At the LDA level, the (001) surface plane of CuAuSn in I4/mmm, No. 139 (6.5 Å thick layer) shows a vacuum work function of 4.72 eV.
According to PBEsol, the (11$\bar{2}$0) surface plane of YAl$_{2}$Si$_{2}$ in P$\bar{3}$m1, No. 164 (8.4 Å thick layer) (remark: doubtful) has a D(E$_{F}$) of 0.596 states/eV per atom.
According to LDA, Al on the Zn site (site 1 of 2) in Mg$_{2}$ZnO$_{3}$ in P3m1, No. 156 (site fraction 1/6) has a ΔE$_{sub}$ of -2.44 eV.
According to PBE+D3(BJ), Cl substituting for S (next to 1 Ti and 2 Zr) in ZrTiS2Se2 in Pm (1 in 8) has a ΔE$_{sub}$ of -0.46 eV.
According to SevenNet-l3i5+D3(BJ) (machine-learned potential), RbAlHf$_{2}$S$_{4}$O$_{2}$ in Cmmm, No. 65 has an atomic volume of 20.4 A^3/atom.
At the PBEsol level, the (11$\bar{2}$0) surface plane of Ge$_{3}$C in P3m1, No. 156 (7.2 Å thick layer) shows a mean nearest-neighbor separation of 2.127 Å, a slab thickness between the outermost nuclei of 7.111 Å and a separation of the closest pair of atoms of 1.862 Å.
At the HSE06@PBE level, a (110) film of ZnTe (about 9 Å thick) shows a calculated E$_{g}$ (direct) of 2.526 eV.
According to PBE, the (100) surface plane of CoPtGeSi in Pmn2$_{1}$, No. 31 (5.2 Å thick layer) (remark: doubtful: it includes the strain energy of another functional's geometry) has a surface energy of 1.63 J/m^2.
At the r2SCAN level, As substituting for Sn in Au2In3Sn in R3m (1 in 4) shows an electronic DOS in a window of about ±0.4 eV centered on the Fermi energy of 0.338 states/eV per atom.
At the PET-OMat-S (machine-learned potential) level, RhAsI in P3m1, No. 156 (remark: doubtful: it includes the strain energy of another functional's geometry) shows an enthalpy of formation of -0.18 eV/atom.
According to LDA, the (001) surface plane of B1 ScN (20.3 Å thick layer) has a vacuum work function of 3.87 eV.
At the SCAN level, the (11$\bar{2}$0) surface plane of ordered In$_{0.5}$Ga$_{0.5}$Te in R$\bar{3}$m, No. 166 (8.4 Å thick layer) shows an electronic DOS in a window of about ±0.2 eV centered on the Fermi energy of 0.351 states/eV per atom.
At the PBE level, a neutral missing O atom (next to 1 Hf, 1 Sn and 1 Ti) in Hf$_{2}$TiSnO$_{8}$ in Immm, No. 71 (24-atom supercell, referenced to the pure elements) (remark: doubtful: it includes the strain energy of another functional's geometry) shows an E$_{f}$ of 3.69 eV.
At the PBE level, the (10$\bar{1}$0) surface plane of SrCu$_{4}$As$_{2}$ in R$\bar{3}$m, No. 166 (4.9 Å thick layer) shows an electronic DOS in a window of about ±0.2 eV centered on the Fermi energy of 0.600 states/eV per atom.
At the PBEsol level, the (11$\bar{2}$0) surface plane of Ca$_{4}$Sb$_{2}$Se in P$\bar{6}$m2, No. 187 (5.0 Å thick layer) shows a mean nearest-neighbor separation of 2.879 Å, a slab thickness between the outermost nuclei of 3.522 Å and a separation of the closest pair of atoms of 2.728 Å.
According to HSE06@PBE, the (010) surface plane of ordered Ga$_{0.5}$Al$_{0.5}$As in Cm, No. 8 (6.0 Å thick layer) has a conduction band minimum below the vacuum level of 4.73 eV.
According to PW91, ZrWSi in Ima2, No. 46 (remark: doubtful: it includes the strain energy of another functional's geometry) has an enthalpy of formation of -0.39 eV/atom.
At the r2SCAN level, Ge substituting for N (next to 3 Zr) in Zr3Si3N8 in R3 (1 in 16) shows a total spin magnetic moment of the cell of 0.999 μB and a largest on-site spin moment of 0.110 μB.
At the r2SCAN level, a neutral Te vacancy (next to 3 Sb) in ScGe2SbTe5 in P3m1 (36-atom cell, from the pure elements) (remark: doubtful: it includes the strain energy of another functional's geometry) shows an E$_{f}$ of 1.70 eV.
At the PBE level, the (100) surface plane of MnFeNi$_{2}$ in I$\bar{4}$m2, No. 119 (3.6 Å thick layer) shows a vacuum work function of 4.07 eV.
At the vdW-DF-C09 level, the (11$\bar{2}$0) surface plane of ordered Ga$_{0.6}$Al$_{0.4}$Sb in R3m, No. 160 (6.6 Å thick layer) (remark: doubtful: the gap is so narrow that the bands may be crossed or inverted) shows a calculated VBM–CBM gap of 0.11 eV. In experiments on Ga0.6Al0.4Sb (alloy, F-43m), the band gap is 1.16 eV (300 K, cast ingot, p-type 8.6e17 to 2.8e18 cm-3, optical).
At the PBEsol level, zinc-blende Si$_{0.5}$Ge$_{0.5}$ shows an a-axis lattice constant of 5.557 Å, a ρ of 3.898 g/cc, a mean nearest-neighbor separation of 2.406 Å and an average distance d$_{avg}$ from Ge to the 4 nearest atoms of 2.406 Å.
According to HSE06, ScAl3N4 in Pm-3m has a calculated VBM–CBM gap of 3.43 eV.
According to PBEsol, a neutral missing Sc atom (site 1 of 2) in ordered ScGa$_{0.5}$Al$_{0.5}$O$_{3}$ in R3, No. 146 (40-site supercell) has a total spin magnetic moment of the cell of 3 μB and a largest on-site spin moment of 0.346 μB.